According to r2SCAN+rVV10, a single adatom of W on Al(111) with one quarter of its top-layer sites taken by Ta (remark: the adatom is metastable, as it's lower once it enters or rearranges the surface; the added element's arrangement is assumed) has a distance to the nearest Ta atom (at its lowest site) of 2.39 Å, a height above the clean surface's outermost atom (at its lowest site) of 1.65 Å, a Bader charge (at its lowest site) of -1.87 e and a magnitude of its Hirshfeld spin moment (at its lowest site) of 0.00 μB.
According to r2SCAN+rVV10, a single adatom of Co on Ta(110) with one quarter of its top-layer sites taken by Zr (remark: functionals disagree on its spin; the slab's magnetism may be an artefact; the added element's arrangement is assumed) has a distance to the nearest Ta atom (at the easiest hop's saddle) of 2.36 Å, a height above the clean surface's outermost atom (at the easiest hop's saddle) of 1.68 Å, a Bader charge (at the easiest hop's saddle) of -0.48 e and a magnitude of its Hirshfeld spin moment (at the easiest hop's saddle) of 1.88 μB.